DFT results

crystal, system, functional, remark, "ETS − EIS, with the reactants adsorbed separately as the initial state [eV]"
reaction Ir(hfac)(CO)2* + O* → Ir(hfac)(CO)* + CO2* on Ir(111) precovered with 5.0 O per nm², "1.61 nm² cell, hfac: hexafluoroacetylacetonate", rev-vdW-DF2, "this method missed its lab check on clean surfaces' barriers; the barrier may be far too high, as the path may not begin at the reactant's lowest pose; the barrier may be too low, as DFT didn't follow the whole path; DFT didn't follow the whole path", 2.14